Calculated properties

clean (100)-oriented MgO surface, surface Mg atom (bonded to 4 O, and to F of the adsorbate; 0.1 Å below the adsorbate-free surface's top heavy atom; one of 2 alike) beside the adsorbed product of the step WF6 → WF5* + F*, θ = 0.71 nm⁻² by r²SCAN ΔSCF on r²SCAN+rVV10 geometries (remark: its lab check passed, but had no case like this; the product may have lower forms) → core-level Mg 2p3/2 binding-energy shift (relative to the substrate's own line) 1.19 eV, initial-state part of the Mg 2p3/2 shift (relative to the substrate's own line) 0.87 eV, final-state (screening) part of the Mg 2p3/2 shift (relative to the substrate's own line) 0.32 eV
pristine (0001) facet of β-phase Si3N4, Mg atom (in C5H5Mg; bonded to 2 C, and to 3 N and Si of the surface) of reacted MgCp2 (split into C5H5Mg (on N and Si) and C5H5 (on Si)), θ = 0.67 nm⁻² by HSE06 ΔSCF on r²SCAN+rVV10 geometries (remark: not checked against measurements; the surface is metastable, as it has a lower form; other products may be lower) → core-level Mg 2p3/2 binding-energy shift (relative to Mg bonded to 10 C in gaseous MgCp2) -0.44 eV
hydroxyl-covered m-HfO2(-111) with terminal OH at 2.3/nm², bridging OH at 2.3/nm² and H2O at 2.3/nm², Mg atom (in C5H5Mg; bonded to 5 C, and to 3 O of the surface) of the adsorbed product of the step O-H* + MgCp2 → O-Mg(C5H5)* + CpH, θ = 0.76 nm⁻² by HSE06 ΔSCF on r²SCAN+rVV10 geometries (remark: not checked against measurements; the product may have lower forms) → core-level Mg 2p3/2 binding-energy shift (relative to Mg bonded to 10 C in gaseous MgCp2) -1.63 eV
Ge(100)-(2×1), with one OH and one H on each dimer, and every OH on the same side of the row, Mg atom (in C5H5Mg; bonded to 5 C, and to 2 O of the surface) of the adsorbed product of the step O-H* + MgCp2 → O-Mg(C5H5)* + CpH, coverage 0.78 per nm² by HSE06 ΔSCF on r²SCAN+rVV10 geometries (remark: not checked against measurements; the product may have lower forms) → core-level Mg 2p3/2 binding-energy shift (relative to Mg bonded to 10 C in gaseous MgCp2) -1.51 eV